Crystal	Space group	Functional	Result
triclinic Mn$_{3}$O$_{5}$F	P-1, No. 2	r2SCAN+U	V$_{zz}$(F) 10.5 ×10²¹ V/m²; fluorine electric field gradient (EFG) asymmetry parameter 0.93
tetragonal Mn$_{3}$NiPd$_{12}$	P4/mmm, No. 123	r²SCAN	average volume per atom 14.7 Å3/atom
tetragonal Ni$_{3}$PtAl$_{4}$	P4/mmm, No. 123	r²SCAN	reflection dip wavelength λ$_{dip}$ 600 nm; reflectivity at the dip wavelength 34 %
tetragonal Ba$_{2}$MgPd$_{4}$Ge$_{3}$	P-4m2, No. 115	r²SCAN	E$_{f}$ -0.67 eV atom⁻¹
monoclinic Cd$_{2}$(CN$_{2}$)F$_{2}$	C2/m, No. 12	r²SCAN	average volume per atom 14.5 Å3/atom
MnCoSi2	P4/mmm	r²SCAN	reflection dip wavelength λ$_{dip}$ 480 nm; reflectivity at the dip wavelength 38 %
triclinic Li$_{4}$CrW$_{2}$SbO$_{12}$	P1, No. 1	r2SCAN+U	avg. Bader charge (Li) 0.90 e; avg. Bader charge (Cr) 1.94 e; avg. Bader charge (W) 3.24 e; avg. Bader charge (Sb) 3.15 e; avg. Bader charge (O) -1.27 e
orthorhombic Sc$_{3}$Fe$_{2}$RhGe$_{3}$	Amm2, No. 38	r²SCAN	mean Bader atomic volume of scandium 10.8 Å^3; mean Bader atomic volume of iron 15.0 Å^3; mean Bader atomic volume of rhodium 20.6 Å^3; mean Bader atomic volume of germanium 21.1 Å^3
hexagonal KZn4SbO7	P63mc, No. 186	r²SCAN	band gap E$_{g}$ neglecting spin-orbit coupling (r2SCAN) 1.68 eV
rhombohedral Na$_{3}$Y$_{3}$NpS$_{8}$	R-3m, No. 166	r²SCAN	mean Bader atomic volume of sodium 9.5 Å^3; mean Bader atomic volume of yttrium 14.5 Å^3; mean Bader atomic volume of neptunium 18.8 Å^3; mean Bader atomic volume of sulfur 34.0 Å^3
monoclinic BaBe(AsO$_{4}$)F	Cc, No. 9	r²SCAN	E$_{f}$ -2.66 eV atom⁻¹
hexagonal Hf$_{3}$CuAl$_{3}$Si$_{2}$	P-62m, No. 189	r²SCAN	reflectance at 450 nm 51 %; reflectance at 550 nm 52 %; reflectance at 633 nm 54 %; reflectance at 650 nm 54 %
tetragonal Li$_{2}$GaBS$_{4}$	I-4, No. 82	r²SCAN	mean Bader atomic volume of lithium 3.7 Å^3; mean Bader atomic volume of gallium 12.5 Å^3; mean Bader atomic volume of boron 3.8 Å^3; mean Bader atomic volume of sulfur 28.9 Å^3
triclinic C$_{28}$H$_{20}$N$_{2}$O$_{4}$	P-1, No. 2	r2SCAN+rVV10 shifted to the HSE06 gap	589 nm refractive index for polarization 22° off the c-axis 1.70; refractive index at 589 nm for light polarized at 28° to b 2.00; refractive index at 589 nm in a direction 31° from the a axis 2.24
rhombohedral Rb$_{4}$LiCe$_{3}$Se$_{8}$	R-3m, No. 166	r2SCAN+rVV10	density of states at the Fermi level 0.92 per eV per atom
monoclinic Pd$_{7}$Se$_{2}$	P2$_{1}$/c, No. 14	r²SCAN	mean Bader atomic volume of palladium 16.0 Å^3; mean Bader atomic volume of selenium 15.2 Å^3